Computed values

GaAlIn8P6Sb4 (C2); DFT-r2SCAN; hole mass (harmonic mean over directions) 0.090 m_e; energy of mixing from In4GaP3Sb2 and In4AlP3Sb2 in the Imm2 structure 0.295 meV/atom
NbGa2PO8 (P-4); DFT-HSE06 (remark: doubtful); hole mass (harmonic mean over directions) 7.014 m_e